{"compound": "cubic RhCoAl2", "space_group": "#225", "method": "PBEsol", "ΔH_f [eV per atom]": -0.83}
{"compound": "rhombohedral InAl3BAs5", "space_group": "#160", "method": "LDA", "remark": "doubtful: it includes the strain energy of another functional's geometry", "ΔH_f [eV per atom]": -0.15}
{"compound": "VMoSn3Te10", "space_group": "Cm", "method": "BLYP", "remark": "doubtful: it includes the strain energy of another functional's geometry", "ΔH_f [eV per atom]": 0.04}
{"compound": "triclinic InAlSe2", "space_group": "#2", "method": "r2SCAN", "ΔH_f [eV per atom]": -0.79}